Calculated properties

- Ir₅Zn₂GaB₂ (P4/mbm): r²SCAN field gradient Vzz (Zn) -2.05 ×10²¹ V/m², field gradient's asymmetry (Zn) 0.66, quadrupole coupling size (Zn) 6.05 MHz, highest NQR line (Zn) 1.69 MHz, field gradient Vzz (Ga) 4.14 ×10²¹ V/m², field gradient's asymmetry (Ga) 0.00